According to PET-OMat-S (machine-learned potential), 6H-silicon carbide has a mean lattice thermal conductivity at 300 K of 315.2 W/(m K), a lattice thermal conductivity across the c axis at 300 K of 348.8 W/(m K), a lattice thermal conductivity along the c axis at 300 K of 248.1 W/(m K) and a mean lattice thermal conductivity at 300 K with a single isotope of each element of 353.7 W/(m K). Measurements on SiC (P63mc) find a thermal conductivity of 4.9 W/(cm K) (6H, 293 K, doping 1e17 cm-3), a thermal conductivity of 4.9 W/(cm K) (6H, in the basal plane, 298 K) and a thermal conductivity of 273 W/(m K) (6H, single crystal, along c, 300 K, semi-insulating).
According to r2SCAN meta-GGA, BaSr₂CaSe₄ (space group No. 10) (remark: doubtful) has an electron effective mass of 0.41 m_e.
At the GAM level, HfCl₂Br₂ (space group No. 13) (remark: doubtful: it includes the strain energy of another functional's geometry) shows a formation energy of -1.51 eV/atom.
At the TM level, Ti₃AlN₂ MAX phase shows a density of states within about 0.4 eV of the Fermi level of 0.457 states/eV per atom.
According to r2SCAN meta-GGA, Mg₂CdHg₄S₇ (space group No. 160) (biaxially strained by +1.5% in the (0001) plane, cell otherwise fixed) has a lowest optical phonon at the zone centre (negative if imaginary) of 17.62 cm⁻¹.
At the DFT-LDA level, Ta₂MoAu (space group No. 225) shows a density of states within about 0.2 eV of the Fermi level of 0.701 states/eV per atom, a mean Fermi velocity of 4.255 10⁵ m/s, an elastic constant C11 of 234.3 GPa, an elastic constant C12 of 247.8 GPa and an elastic constant C44 of 99.48 GPa.
According to SCAN, Ti₄C₂SnP (space group No. 187) has a formation energy of -1.01 eV/atom.
According to rVV10, La4TeSe3At4 (space group Cm) has a shear modulus (Hill average) of 8.09 GPa, a Young's modulus (Hill average) of 21.85 GPa, a Poisson's ratio (Hill average) of 0.351 and a hole mass (harmonic mean over directions) of 0.548 m_e.
At the r2SCAN meta-GGA level, YCu₂Sn (space group No. 225) shows a density of 7.771 g/cm³, a mean distance to the nearest neighbour of 2.853 Å, a lattice constant a of 6.589 Å and a mean distance from the Cu site to its 14 nearest neighbours of 3.042 Å.
At the PET-OMAD-S (machine-learned potential) level, Re₃N (space group No. 187) shows a volume of 12.1 Å³/atom.
According to DFT (PBEsol), TlAlNAs (space group No. 160) has a formation energy of 0.00 eV/atom.
At the r2SCAN meta-GGA level, kesterite BeCu₂SnSe₄ shows a formation energy of -0.48 eV/atom.